When Zr-site Ge neighboring Zr-site Mg (Ge_Zr–Mg_Zr) in monoclinic ZrO2 (charge -1, spin 1/2, about C1 symmetry, nucleus: Zr with 7 O at 2.05 to 2.31 Å, 3.64 Å from the atom with the most spin) is calculated with DD-PBE0 on HSE06 geometries (remark: this charge is never the stable one; the isotropic part is numerically unsure by about 3 MHz; the isotropic part lacks core polarization), the isotropic ⁹¹Zr hyperfine coupling a is 2.59 MHz.